First-principles data

| Formula | Space group | Method | Calculated Eg^dir [eV] |
|---|---|---|---|
| orthorhombic K2Li2ZrTe4 | C222 | HLE17 | 1.801 |